compound & system & method & remark & mean bond distance around Zn [angstrom] & effective number of nearest neighbors around Zn & mean bond distance around Ta [angstrom] & effective number of nearest neighbors around Ta & mean bond distance around Ti [angstrom] & effective number of nearest neighbors around Ti \\
\hline
Zn/Ta co-substituted anatase TiO$_2$ with 2 Zn and 4 Ta on the Ti sublattice per 12 f.u. & energetically most favorable arrangement found, stress-free cell (P$\bar{1}$) & r²SCAN+rVV10 & not checked against measurements & 2.053 & 5.6 & 1.971 & 5.9 & 1.951 & 5.9 \\